First-principles data

- MgGa2 (P6/mmm): r²SCAN partial DOS of Ga 4s states at E_F per eV and Ga atom 0.094, partial DOS of Ga 4p states at E_F per eV and Ga atom 0.31
- Ti3Ni3Pd (P6_3/m): r²SCAN partial DOS of Ti 3d states at E_F per eV and Ti atom 1.33, partial DOS of Ni 3d states at E_F per eV and Ni atom 0.46, partial DOS of Pd 4d states at E_F per eV and Pd atom 0.32
- Ba3Zn2Si4 (C2/m): r²SCAN partial DOS of Ba 5d states at E_F per eV and Ba atom 0.42, partial DOS of Zn 3d states at E_F per eV and Zn atom 0.005, partial DOS of Si 3p states at E_F per eV and Si atom 0.15
- BaGe (Cmcm): r²SCAN partial DOS of Ba 5d states at E_F per eV and Ba atom 0.27, partial DOS of Ge 4s states at E_F per eV and Ge atom 0.025, partial DOS of Ge 4p states at E_F per eV and Ge atom 0.10
- ScIr2Ga (Fm-3m): r²SCAN partial DOS of Sc 3d states at E_F per eV and Sc atom 0.049, partial DOS of Ir 5d states at E_F per eV and Ir atom 0.12, partial DOS of Ga 4s states at E_F per eV and Ga atom 0.001, partial DOS of Ga 4p states at E_F per eV and Ga atom 0.031
- MgCu5Au7 (Imm2): r²SCAN partial DOS of Cu 3d states at E_F per eV and Cu atom 0.10, partial DOS of Au 5d states at E_F per eV and Au atom 0.075
- Au2AsTe (Cm): r²SCAN+rVV10 partial DOS of Au 5d states at E_F per eV and Au atom 0.095, partial DOS of As 4s states at E_F per eV and As atom 0.023, partial DOS of As 4p states at E_F per eV and As atom 0.36, partial DOS of Te 5s states at E_F per eV and Te atom 0.008, partial DOS of Te 5p states at E_F per eV and Te atom 0.50
- BaMgAu5Si2 (P4/mmm): r²SCAN partial DOS of Ba 5d states at E_F per eV and Ba atom 0.48, partial DOS of Au 5d states at E_F per eV and Au atom 0.064, partial DOS of Si 3p states at E_F per eV and Si atom 0.40
- Y4Ru7Ge6 (Im-3m): r²SCAN partial DOS of Y 4d states at E_F per eV and Y atom 0.21, partial DOS of Ru 4d states at E_F per eV and Ru atom 1.04, partial DOS of Ge 4s states at E_F per eV and Ge atom 0.018, partial DOS of Ge 4p states at E_F per eV and Ge atom 0.25
- Sc8CN3S4 (R-3m): r²SCAN partial DOS of Sc 3d states at E_F per eV and Sc atom 0.55, partial DOS of C 2p states at E_F per eV and C atom 0.065, partial DOS of N 2p states at E_F per eV and N atom 0.047, partial DOS of S 3p states at E_F per eV and S atom 0.062
- Y3PtAl3Sn2 (P-62m): r²SCAN partial DOS of Y 4d states at E_F per eV and Y atom 0.63, partial DOS of Pt 5d states at E_F per eV and Pt atom 0.40, partial DOS of Al 3p states at E_F per eV and Al atom 0.28, partial DOS of Sn 5s states at E_F per eV and Sn atom 0.036, partial DOS of Sn 5p states at E_F per eV and Sn atom 0.18
- Y2RhCu (P21/m): r²SCAN partial DOS of Y 4d states at E_F per eV and Y atom 0.96, partial DOS of Rh 4d states at E_F per eV and Rh atom 0.31, partial DOS of Cu 3d states at E_F per eV and Cu atom 0.076